Computed values

crystal & symmetry & method & result \\
\hline
Ag1 Hf1 Mg1 Zn1 & F$\bar{4}$3m & revTPSS & D(E) averaged from about 0.2 eV below to about 0.2 eV above E$_{F}$ 0.394 states/eV per atom; mean magnitude of the group velocity on the Fermi surface 6.483 10⁵ m/s \\
Pt2 S1 Se3 & Cm & DFT-LDA & D(E) averaged from about 0.2 eV below to about 0.2 eV above E$_{F}$ 0.141 states/eV per atom \\